Simulation summary

Task: estimate the optB88-vdW result for In substituting for Mg in half-Heusler MgNiSb (F-43m) (1 in 8).
Answer: energy of substitution 0.79 eV

Q: What does LDA give for a BaMgAuGa2(0 1 0) slab (Imm2) (11.4 Å film) (remark: doubtful: it includes the strain energy of another functional's geometry)?
A: The surface energy σ is 0.91 J/m2.

Q: What does HSE06 give for a Sr6Pt2Au(10-10) slab (P-31m) (12.9 Å film)?
A: The workfunction is 2.69 eV.

Q: What does r²SCAN give for La4Te2SeS (P2/m)?
A: The average distance from La to its 6 nearest neighbors is 3.133 Å.